Crystal  Symmetry  System  Theory  Remark  Result
monoclinic Ca3Ga4Si2(110)  C2/m  7.8 Å film  HISS  -  calculated band-gap energy 0.00 eV
monoclinic Sn2Ge6S4TeSe3  Cm  -  r²SCAN  doubtful: it includes the strain energy of another functional's geometry  enthalpy of formation -0.18 eV atom⁻¹
tetragonal In5Ga3Te8  I4/mmm  neutral V_In (site 2 of 2), 32-atom cell  r²SCAN  -  average DOS within approximately ±0.4 eV of the Fermi level 0.370 states/eV per atom
HfIrIn  P-62m  -  GGA-PBEsol  -  average DOS within approximately ±0.2 eV of the Fermi level 0.384 states/eV per atom; Voigt–Reuss–Hill shear modulus 64.27 GPa; Young's modulus (Voigt–Reuss–Hill average) 171.6 GPa; C11 276.3 GPa; C12 171.2 GPa; C13 132.5 GPa
β-MgMoO4  C2/m  Ge_O (site 2 of 5), 1 in 32  r²SCAN+rVV10  doubtful: differences from other cells or methods may come from unequal k-meshes, smearings or other settings  max. atomic spin moment m_s 0.432 μB
rhombohedral Hf6CN5  R-3  As_N (site 1 of 3), 1 in 20  r²SCAN+SOC  doubtful: it includes the strain energy of another functional's geometry  ΔE_sub 4.74 eV
Ga4Al4As5Sb3  P3m1  Zn substituting for Ga (site 2 of 4), 1 in 12  r²SCAN  doubtful  net μ_spin per cell 0.405 μB; max. atomic spin moment m_s 0.035 μB
MgSc3Pd2  P4/mmm  -  GGA-PBEsol  -  average DOS within approximately ±0.2 eV of the Fermi level 0.840 states/eV per atom; Voigt–Reuss–Hill shear modulus 37.51 GPa; Young's modulus (Voigt–Reuss–Hill average) 97.36 GPa; C11 143.4 GPa; C12 76.22 GPa; C13 59.27 GPa
cubic ZrBi  P213  -  LDA  -  average DOS within approximately ±0.4 eV of the Fermi level 0.530 states/eV per atom
alpha-SrGeP2O8  -  neutral P_i, 48-atom cell  DD-PBE0  -  calculated maximum gap around the Fermi energy 4.111 eV; calculated HOMO-LUMO energy gap ΔE_HL 4.111 eV; net μ_spin per cell 1 μB; max. atomic spin moment m_s 0.169 μB
monoclinic NiTa2Se6  C2/m  sheet, 1 layer  r²SCAN+D3(BJ)  -  average DOS within approximately ±0.2 eV of the Fermi level 0.167 states/eV per atom
monoclinic MnFeSi2(100)  P21  13.3 Å film  vdW-DF2  -  vacuum work function 4.16 eV